{"compound": "4-layer stack of InSe in AbbA BaaB AccA CaaC stacking", "system": "site order: bottom to top, uppercase = anion", "method": "rev-vdW-DF2", "remark": "not checked against measurements", "out-of-plane distance between the interfacial atomic planes of layers 1 and 2 from the bottom [Å]": 3.078, "out-of-plane distance between the interfacial atomic planes of layers 2 and 3 from the bottom [Å]": 3.004, "out-of-plane distance between the interfacial atomic planes of layers 3 and 4 from the bottom [Å]": 3.078}
{"compound": "substitutional Al on the Ti site in amorphous Ti38B25N37", "system": "site-averaged", "method": "RPBE on r²SCAN geometries", "remark": "not checked against measurements; a learned potential made the glass", "energy of substitution with Al and Ti chemical potentials taken from the bulk elements [eV]": 1.59}
{"compound": "In replacing one Si atom at a depth of 0.6 Å in Ni-terminated δ-Ni2Si(100)", "system": "unit cell with b < a < c, In leaves the site during geometry optimization", "method": "r²SCAN+rVV10 on rescaled rev-vdW-DF2 geometries", "remark": "the same calculation in rev-vdW-DF2 missed its lab check on pure metals; the clean slab may be magnetic; run without spin, though it may be magnetic", "reaction energy of In-for-Si substitution by InH3 gas, with 3/2 H2(g) and solid Si as by-products [eV]": -1.03}
{"compound": "4H-SiC", "space_group": "P63mc", "system": "interstitial W, 4H polytype, charge +3, spin 1/2, about Cs symmetry, nucleus: C with 4 Si at 1.89 to 2.04 Å and 1 W at 2.17 Å, 2.17 Å from the atom with the most spin, mean of 2 alike", "method": "DD-PBE0 on HSE06 geometries", "isotropic ¹³C hyperfine coupling constant [MHz]": 1.14, "¹³C anisotropic hyperfine parameter b (A∥ = a + 2b) [MHz]": 5.48, "integrated spin magnetization in the atom's Voronoi volume [electrons]": 0.057}
{"compound": "hydroxylated monoclinic ZrO2(-111), with 4.5 bridging OH per nm²", "system": "reaction [C2H5O]* + Hf(NMe2)4 → NMe2* + [C2H5O]Hf(NMe2)3 (Hf(NMe2)4 = tetrakis(dimethylamido)hafnium) at a full inhibitor layer of ethanol (bound by EtOH + OH* → C2H5O* + H2O; 4.5 per nm²), 1.33 nm² cell, gas at 10 Pa", "method": "transition-state theory on ωB97M-V//r²SCAN+rVV10", "remark": "not checked against measurements; from a constrained structure, not a true saddle; with estimated vibrations", "Arrhenius activation energy of the reaction from the adsorbed state at 250 °C [eV]": 1.15, "log10(k/s⁻¹) from the adsorbed state at 250 °C": -4.0, "log10 γ (γ = reaction probability per collision) at 250 °C": -17.0}
{"compound": "amorphous Al2O3 with 7.2 OH per nm²", "system": "reaction EtOH → OEt* + H* (by O-H scission; EtOH = ethanol), 1.11 nm² cell", "method": "ωB97M-V//r²SCAN+rVV10", "remark": "r2SCAN+rVV10 missed its lab check on barriers; one patch of a glass that a learned potential made; the slab has a lower form", "activation barrier relative to the adsorbed state [eV]": 0.68, "saddle-point energy relative to the isolated reactants [eV]": -0.52}
{"compound": "unimolecular decomposition of SOF2(g) to SOF(g) and F(g)", "method": "r²SCAN-D4//ωB97X-D3(BJ)", "remark": "not checked against measurements", "energy required to break the bond at T = 0 K [eV]": 3.97}
{"compound": "oxidative addition Ru(CO)4(g) + SiH2Cl2(g) → RuH(SiHCl2)(CO)4(g)", "method": "ωB97X-D3(BJ)", "Hirshfeld atomic charge on ruthenium in reactant 1 [e]": 0.13, "internuclear distance of the reacting Si–H bond in the second reactant [Å]": 1.47, "MBO of the reacting Si–H bond in reactant 2": 0.94, "Hirshfeld charge on Si in the second reactant [e]": 0.35}
{"compound": "diamond cubic Si", "space_group": "Fd-3m", "system": "Re_i center, charge -1, spin 1, about Td symmetry, nucleus: Si with 4 Si at 2.31 to 2.39 Å and 1 Re at 2.46 Å, 2.46 Å from the atom with the most spin, mean of 4 alike", "method": "HSE06", "remark": "sensitive to the k-mesh; the isotropic part lacks core polarization", "²⁹Si principal hyperfine coupling constant (smallest in magnitude) [MHz]": 0.96, "middle principal silicon-29 HFC value by magnitude [MHz]": -13.0, "²⁹Si HF tensor principal value Aii (largest in magnitude) [MHz]": -13.0}
{"compound": "gaseous MoO(NHSi(OSiH3)3)Cl3", "method": "ωB97X-D3(BJ)", "total dipole moment [D]": 4.44}
{"compound": "gas-phase reaction W(NtBu)2(OiPr)2 → W(NtBu)2H(OiPr) + Me2CO", "method": "transition-state theory on ωB97M-V//PBE0-D3(BJ)", "remark": "not checked against measurements", "log10 k∞ (s⁻¹) at 200 °C": -3.9, "log10 k∞ (s⁻¹) at 300 °C": -0.8, "log10 k∞ (s⁻¹) at 400 °C": 1.4}
{"compound": "α-quartz SiO2(0001) with a surface concentration of geminal silanols of 9.7 × 10¹⁴ cm⁻²", "system": "ordered monolayer of the silanetriol C11H26O3Si (O-H* + R-Si(OH)3 → O-Si(OH)2R* + H2O, R = undecyl), Γ = 3.25 molecules nm⁻², 2/cell", "method": "BEEF-vdW on rev-vdW-DF2 geometries", "remark": "this kind of calculation missed its lab check; such changes were mostly too negative; the silanes aren't cross-linked; includes a rearrangement of the surface", "work function shift relative to the uncoated surface, from the vacuum potential step in the absence of band bending [eV]": -0.31}
{"compound": "reaction H2* → 2 H* on Al/Ni-terminated NiAl(110) precovered with 12.8 Al per nm²", "system": "0.94 nm² surface supercell", "method": "r²SCAN+rVV10//rev-vdW-DF2", "remark": "not checked against measurements", "reaction energy at infinite separation of the adsorbed species [eV]": -0.25}
{"compound": "bixbyite In2O3", "space_group": "Ia-3", "system": "Mg_i center", "method": "r2SCAN", "magnesium Bader net charge at a total defect charge of +2 [e]": 1.73}
{"compound": "Ru (0001), bare", "system": "(cyclopentadienyl)tris(dimethylamido)hafnium adsorbed on a full inhibitor layer of HCOOH (bound by HCOOH → CHO2* + ½ H2; 7.6 per nm²), less one molecule per cell,, 1.57 nm² surface unit cell", "method": "rev-vdW-DF2//r²SCAN+rVV10", "remark": "not checked against measurements", "energy of molecular adsorption, with negative values meaning bound [eV]": -0.88}
{"compound": "aqueous [Fe(C3H4N2)(H2O)5]³⁺", "system": "octahedral, sextet, ligand bound by 1 ring N, protonated at ring N; ligand, in any protonation state: pyrazole", "method": "ωB97M-V/SMD//B3LYP-D4 with no outer waters", "Wiberg index of the bond between iron and the ligand's endocyclic nitrogen": 0.36, "min. Fe–O(aqua) Wiberg bond order (WBO)": 0.22, "max Wiberg BO for Fe–aqua bonds": 0.26}
{"compound": "clean W(110) vs. amorphous SiO2 with 4.1 OH/nm²", "system": "initial uptake of (cyclopentadienyl)tris(dimethylamido)hafnium after the inhibitor trichloro(propyl)silane (100 Pa; a layer with a one-molecule gap in each cell wherever it stays), precursor gas at 10 Pa", "method": "transition-state theory on optB88-vdW//r²SCAN+rVV10 (no better than guessing on published processes)", "remark": "r2SCAN+rVV10 missed its lab check on sticking probabilities; first steps on ideal surfaces, not a film's selectivity; one patch of a glass that a learned potential made; the slab has a lower form; this approach missed its lab check on selectivity; uptake on W(110) is rough", "lg of the substrate-to-substrate uptake rate ratio, W(110) divided by SiO2, T = 150 °C": 0.0, "lg of the substrate-to-substrate uptake rate ratio, W(110) divided by SiO2, T = 250 °C": 0.0}
{"compound": "gaseous HfMe", "system": "name: methylhafnium", "method": "B2GP-PLYP-D3(BJ)//ωB97X-D3(BJ)", "remark": "not checked against measurements", "VIE [eV]": 6.41, "adiabatic ionisation energy [eV]": 6.37, "VEA [eV]": 0.00}
{"compound": "gaseous Ta(OEt)2", "system": "name: diethoxotantalum", "method": "B2GP-PLYP-D3(BJ)//ωB97X-D3(BJ)", "remark": "not checked against measurements; a ground state's spin is unsure; spin-contaminated", "VEA [eV]": 0.11, "adiabatic EA [eV]": 0.22, "E(neutral) − E(anion) at the anion's equilibrium geometry [eV]": 0.40}
{"compound": "Y3Al5O12 garnet", "system": "Mo_i center", "method": "r²SCAN with HSE06 band edges", "remark": "a lower state may be missing; less sure for a partly filled d or f shell; an unsure finite-size correction; the host's gap may be too narrow", "trap level Et − Ev (4+/5+) [eV]": 1.47, "trap depth Ec − Et (4+/5+) [eV]": 4.78, "trap level Et − Ev (3+/4+) [eV]": 2.68, "trap depth Ec − Et (3+/4+) [eV]": 3.57, "trap level Et − Ev (2+/3+) [eV]": 4.01, "trap depth Ec − Et (2+/3+) [eV]": 2.25}
{"compound": "aluminum- and germanium-doped Pca2_1 HfO2 with the two dopants on 12.5% and 6.25% of the cation sites respectively and 3.12% of the O sites vacant for charge compensation", "system": "σ = 0, single SQS configuration, Hf26Al4Ge2O62", "method": "LDA", "remark": "the polar phase is strongly distorted", "mean static relative permittivity at constant strain": 23.9, "ε11^S (static, a = long axis)": 20.5, "static dielectric tensor component ε22 at constant strain": 26.2, "static dielectric constant parallel to the polarization axis c at constant strain": 24.9}
{"compound": "polar orthorhombic (Pca21) ZrO2 with Al on 6.25% of the cation sites and Ta on 6.25% of the cation sites", "system": "stress-free, one quasi-random Zr28Al2Ta2O64 cell", "method": "LDA", "remark": "not checked against measurements", "Hill-averaged bulk modulus [GPa]": 213, "shear modulus (Voigt–Reuss–Hill average) [GPa]": 103}
{"compound": "H_i defect in amorphous In-Ga-Zn oxide, cation ratio In:Ga:Zn = 3:1:1", "system": "site-averaged", "method": "HISS + transition-state theory with r²SCAN prefactors", "remark": "a learned potential made the glass; not checked against measurements; in r2SCAN it would probably ionise first at some sites", "log₁₀ Γ (Γ in s⁻¹), minimum-barrier H hop between metal sites, charge -1, T = 100 °C": 1.9, "log₁₀ Γ (Γ in s⁻¹), minimum-barrier H hop between metal sites, charge -1, T = 250 °C": 4.8, "log₁₀ Γ (Γ in s⁻¹), minimum-barrier H hop between metal sites, charge -1, T = 400 °C": 6.6}
{"compound": "gas-phase DEA reaction SiF2ClBr + e⁻ → SiF2Cl + Br⁻", "method": "PBE0-D3(BJ)//ωB97X-D3(BJ)", "remark": "not checked against measurements", "thermodynamic threshold energy at 0 K [eV]": 0.80}